At the r²SCAN on r²SCAN+rVV10 geometries level, reacted AlCl3 (split into AlCl (on Mo) and 2 × Cl (on Mo)) on pristine molybdenum (110) substrate (coverage 0.89 per nm²) (remark: other products may be lower) shows a surface work function in the presence of the adsorbate of 4.99 eV.

At the r²SCAN on r²SCAN+rVV10 geometries level, intact adsorbed N2 on pristine iridium (111) substrate (coverage 0.98 per nm²) shows a surface work function in the presence of the adsorbate of 5.49 eV.

At the r²SCAN on r²SCAN+rVV10 geometries level, intact adsorbed CF3 on clean Si-Co-Si trilayer-terminated CoSi₂(111) (coverage 0.91 per nm²) (remark: at best metastable, as a reacted form is lower) shows a surface work function in the presence of the adsorbate of 5.60 eV.

At the r²SCAN on r²SCAN+rVV10 geometries level, intact adsorbed SiMe3(OMe) on clean TiN(100) surface (coverage 0.86 per nm²) shows a surface work function in the presence of the adsorbate of 2.05 eV.